Calculated properties

Rb<sub>2</sub>K<sub>3</sub>OsO<sub>6</sub> (C2/m, monoclinic) was studied in r2SCAN, where its E<sub>form</sub> equals -1.51 eV per atom.
Within r2SCAN, KPbVO<sub>5</sub> (C2/c, monoclinic) is found to have an E<sub>form</sub> of -1.94 eV per atom.
Ag2SbAsSe4 (Imma) was studied in r2SCAN, where its E<sub>form</sub> equals -0.14 eV per atom.
As measured, NiAl (B2, Pm-3m) has a formation enthalpy of -120 kJ/mol. NiAl (C2/m, monoclinic) was studied in r2SCAN, where its E<sub>form</sub> equals -0.59 eV per atom.
ZrCoPdIn (F-43m, cubic) was studied in r2SCAN, where its E<sub>form</sub> equals -0.52 eV per atom.
MgNiBN (P4/nmm, tetragonal) was studied in r2SCAN, where its E<sub>form</sub> equals -0.73 eV per atom.
Nb<sub>4</sub>CTe<sub>5</sub> (C2/m, monoclinic) was studied in r2SCAN, where its E<sub>form</sub> equals -0.55 eV per atom.
ZrAgGa<sub>2</sub> (P4/mmm, tetragonal) was studied in r2SCAN, where its E<sub>form</sub> equals -0.41 eV per atom.
Within r2SCAN+U+rVV10, TlMn<sub>3</sub>Br<sub>8</sub> (R-3m, rhombohedral) is found to have an E<sub>form</sub> of -1.07 eV per atom.
CaCu3Zn2 (Cmcm) was studied in r2SCAN, where its E<sub>form</sub> equals -0.16 eV per atom.
Sc<sub>6</sub>Ni<sub>2</sub>Te (Immm, orthorhombic) was studied in r2SCAN, where its E<sub>form</sub> equals -0.45 eV per atom.
Within r2SCAN, La2Zn6Si3 (P-62m) is found to have an E<sub>form</sub> of -0.48 eV per atom.
Within r2SCAN, Mg<sub>3</sub>InN (Pm-3m, cubic) is found to have an E<sub>form</sub> of -0.43 eV per atom.
K<sub>2</sub>NaBiSb<sub>2</sub> (Ibam, orthorhombic) was studied in r2SCAN+rVV10, where its E<sub>form</sub> equals -0.46 eV per atom.
K<sub>4</sub>TlNp<sub>3</sub>O<sub>12</sub> (Im-3m, cubic) was studied in r2SCAN+U, where its E<sub>form</sub> equals -2.54 eV per atom.
La<sub>5</sub>Mg<sub>4</sub>Cu<sub>4</sub> (I4/m, tetragonal) was studied in r2SCAN, where its E<sub>form</sub> equals -0.10 eV per atom.
V2CoIrSi2 (Pm) was studied in r2SCAN, where its E<sub>form</sub> equals -0.60 eV per atom.
Within r2SCAN, WRhP<sub>2</sub> (P6<sub>3</sub>/mmc, hexagonal) is found to have an E<sub>form</sub> of -0.55 eV per atom.
Within r2SCAN+rVV10, BaZnSe<sub>2</sub> (Pnma, orthorhombic) is found to have an E<sub>form</sub> of -1.56 eV per atom.
Within r2SCAN, BaH2TeO2F4 (Pmn21) is found to have an E<sub>form</sub> of -2.27 eV per atom.
BaSnB<sub>12</sub> (Fm-3m, cubic) was studied in r2SCAN, where its E<sub>form</sub> equals -0.15 eV per atom.
Tl2BaThI8 (P2/m) was studied in r2SCAN+rVV10, where its E<sub>form</sub> equals -1.27 eV per atom.
Rb<sub>2</sub>CaNiCl<sub>6</sub> (R-3m, rhombohedral) was studied in r2SCAN+U+rVV10, where its E<sub>form</sub> equals -2.04 eV per atom.
SrCa<sub>3</sub>Pt (Cmmm, orthorhombic) was studied in r2SCAN, where its E<sub>form</sub> equals -0.49 eV per atom.